{"compound": "free-standing (0001) film of 6 cation layers cut from hexagonal (P-3m1) La2O3", "system": "indexed on a 3.9 × 3.9 × 6.1 Å cell, 2×2 cell, bare, doped with 1 Hf for La and 1 N for O per 53 Å² cell, dopants in the outermost cation layer", "method": "PBEsol on r2SCAN+rVV10 geometries", "remark": "the same calculation in r2SCAN+rVV10 missed its lab check; includes a lasting rearrangement of the host", "segregation energy from the film's middle (negative if favorable) [eV per Hf]": -0.877}